RuIrZn6 (Cmcm) by r²SCAN => net spin moment 0.00 μB per atom
Mo2Co2BeSi (Cmcm) by r²SCAN => net spin moment 0.33 μB per atom
Hf2Te13 (C2/m) by r2SCAN+D4 => net spin moment 0.00 μB per atom
Hf4TlPbB6 (P3m1) by r²SCAN => net spin moment 0.00 μB per atom
CsScTe2 (R-3m) by r²SCAN => net spin moment 0.00 μB per atom
Th2GeTe (R-3m) by r²SCAN => net spin moment 0.00 μB per atom
KCuHfSe3 (Cmcm) by r²SCAN => net spin moment 0.00 μB per atom
Cs2SnSe3 (C2/m) by r²SCAN => net spin moment 0.00 μB per atom
InAlP2 (Pmn21) by HSE => net spin moment 0.00 μB per atom
MgZnNiO3 (P3m1) by HSE (remark: the magnetic order is undecided) => net spin moment 0.00 μB per atom
CuAlSn2P4 (I-4) by r2SCAN+rVV10 => net spin moment 0.00 μB per atom
Ti2GeO6 (Ibam) by HSEsol => net spin moment 0.00 μB per atom